Simulation summary

According to DFT-r2SCAN, monoclinic LaC<sub>2</sub>IO<sub>6</sub> (space group C2/c) has a m<sub>e</sub>* of 6.10 m₀.
According to r²SCAN shifted to the HSE06 gap, BaBeNpS4 (space group P21/m) has a 589 nm refractive index for polarization 5° off the c-axis of 2.50, a n (E ∥ b, λ = 589 nm) of 2.75 and a 589 nm index of refraction with vibration direction approximately normal to (100) of 3.03.
According to DFT-r2SCAN, Y3AgN (space group Imma, #74) has a calculated E<sub>g</sub> of 0.00 eV.
At the DFT-r2SCAN level, orthorhombic Rh<sub>14</sub>IrCu (space group Amm2) shows a ρ × λ (worst axis) of 8.97 ×10⁻¹⁶ Ω m².
At the r²SCAN+U level, orthorhombic Ba<sub>4</sub>CaMo<sub>3</sub>O<sub>12</sub> (space group Immm) shows a total magnetic moment per atom of 0.00 μB per atom.
According to DFT-r2SCAN, rhombohedral Rb<sub>2</sub>PbHf<sub>3</sub>O<sub>8</sub> (space group R3m) has a r2SCAN gap without SOC of 4.20 eV.
At the DFT-r2SCAN level, monoclinic Sc<sub>4</sub>MgO (space group C2/c) shows a total magnetic moment per atom of 0.30 μB per atom.
At the DFT-r2SCAN level, tetragonal LaPtGa<sub>2</sub>Ge (space group I4mm) shows a formation energy from the elements of -0.93 eV/atom.
According to DFT-r2SCAN, tetragonal CoIr<sub>2</sub>Pt (space group P4mm) has a total magnetic moment per atom of 0.00 μB per atom.
According to DFT-r2SCAN, VMn4Al3 (space group P4/mmm) has a ρ × λ (worst axis) of 29.1 ×10⁻¹⁶ Ω m² and a current spin polarisation P of 60 %.
According to DFT-r2SCAN, orthorhombic Ca<sub>3</sub>Ni<sub>3</sub>Ga<sub>8</sub> (space group Immm) has an Im ε<sub>inter</sub> at ħω = 0.5 eV of 65, an Im ε<sub>inter</sub> at ħω = 0.75 eV of 38, an Im ε<sub>inter</sub> at ħω = 1 eV of 32, an Im ε<sub>inter</sub> at ħω = 1.25 eV of 35, an Im ε<sub>inter</sub> at ħω = 1.5 eV of 27 and an Im ε<sub>inter</sub> at ħω = 2 eV of 19.
At the DFT-r2SCAN level, ScIrGa (space group P-62m) shows a spectral width of the hyperbolic regime of 0.00 eV and an average interband ε₂ between 800 and 2500 nm of 49.